Calculated properties

We ran LDA on r2SCAN+rVV10 geometries on a shorted capacitor of polar (Pca21) ZrO2 (001) between W(110) electrodes (8 cation planes thick, bcc W strained to fit the film, abrupt single-domain model, polarization counted from cubic fluorite, with 1/2 O added and 1/2 H added for each outermost cation at its top interface, polarized toward the top interface) (remark: the same calculation in HSE06 missed its lab check) and found that its electron barrier (interface that the polarization points away from) is 1.26 eV, its electron barrier (interface that the polarization points toward) is 1.08 eV, its hole barrier (interface that the polarization points away from) is 2.57 eV and its hole barrier (interface that the polarization points toward) is 2.75 eV.

We ran HSE06 band edges on the r2SCAN+rVV10 line-up on a shorted Hf0.5Zr0.5O2-based FeCAP (Pca21 phase, (111) orientation) with Pt(111) electrodes (6 cation planes thick, ordered alloy, fcc Pt strained to fit the film, abrupt single-domain model, polarization counted from cubic fluorite, with Nb in place of all the outermost cations and 1/2 O added for each outermost cation at its top interface, polarized away from the top interface) (remark: this method missed its lab check; an electrode reconstructed) and found that its electron barrier (interface that the polarization points away from) is 2.34 eV, its electron barrier (interface that the polarization points toward) is 2.84 eV, its hole barrier (interface that the polarization points away from) is 3.37 eV and its hole barrier (interface that the polarization points toward) is 2.88 eV.

We ran r2SCAN+rVV10 on a polar Pca2_1 Hf0.5Zr0.5O2(001) slab between two RuAl(110) electrodes held at the same potential (8 cation planes thick, ordered alloy, CsCl-type RuAl strained to fit the film, abrupt single-domain model, polarization counted from cubic fluorite, with 1/2 O added and 1/2 H added for each outermost cation at its top interface, polarized toward the top interface) (remark: the same calculation in HSE06 missed its lab check) and found that its electron barrier (interface that the polarization points away from) is 1.63 eV, its electron barrier (interface that the polarization points toward) is 1.84 eV, its hole barrier (interface that the polarization points away from) is 2.97 eV and its hole barrier (interface that the polarization points toward) is 2.76 eV.

We ran RPBE on r2SCAN+rVV10 geometries on a shorted Hf0.5Zr0.5O2-based FeCAP (Pca21 phase, (001) orientation) with CoSi2(001) electrodes terminated by silicon (8 cation planes thick, ordered alloy, fluorite-type CoSi2 strained to fit the film, abrupt single-domain model, polarization counted from cubic fluorite, with 1/2 O removed for each outermost cation at its top interface, polarized away from the top interface) (remark: the same calculation in HSE06 missed its lab check; the electrode is strained by up to 5.1%) and found that its electron barrier (interface that the polarization points away from) is 1.59 eV, its electron barrier (interface that the polarization points toward) is 1.44 eV, its hole barrier (interface that the polarization points away from) is 2.56 eV and its hole barrier (interface that the polarization points toward) is 2.71 eV.